Calculated properties

1. silicon (100)-(2×1) with a single hydrogen on each dimer atom, etch step (*Si)2SiCl2 + HCl(g) → (*Si)SiCl3 + *SiH (HCl breaking the Si-Si back bond; once the site has reacted with 1 HCl), 1.18 nm² cell: r2SCAN+rVV10 ZPE correction to the adsorption energy before reaction 0.03 eV